Within r2SCAN+U, cubic double perovskite La₂CoFeO₆ is found to have a mean Bader charge (La) of 2.17 e, a mean Bader charge (Co) of 1.51 e, a mean Bader charge (Fe) of 1.92 e and a mean Bader charge (O) of -1.29 e.

Within r2SCAN+U+rVV10, Mo₃SeCl₇ in Cm, no. 8 is found to have a mean Bader charge (Mo) of 1.53 e, a mean Bader charge (Se) of -0.54 e and a mean Bader charge (Cl) of -0.58 e.

W2Rh5Pt in Amm2 was studied in r2SCAN, where its mean Bader charge (W) equals 1.17 e, its mean Bader charge (Rh) equals -0.33 e and its mean Bader charge (Pt) equals -0.72 e.

Within r2SCAN+rVV10, PuSe₂IBr in P1̄, no. 2 is found to have a mean Bader charge (Pu) of 1.83 e, a mean Bader charge (Se) of -0.36 e, a mean Bader charge (I) of -0.51 e and a mean Bader charge (Br) of -0.61 e.